First-principles data

| Compound | Case | Theory | a_iso(¹⁴N) [MHz] | Dipolar hyperfine coupling T of ¹⁴N (A∥ = A_iso + 2T) [MHz] | Quadrupolar coupling constant C_Q for nitrogen-14 [MHz] | Spin density integrated over the atom's Voronoi cell [electrons] |
|---|---|---|---|---|---|---|
| alpha-GaN | Rh on the Ga site, charge 0, spin 1, about C3v symmetry, nucleus: N with 3 Ga at 1.96 Å and 1 Rh at 1.99 Å, 1.99 Å from the atom with the most spin | DD-PBE0 on HSE06 geometries | -1.06 | -1.28 | 2.26 | 0.011 |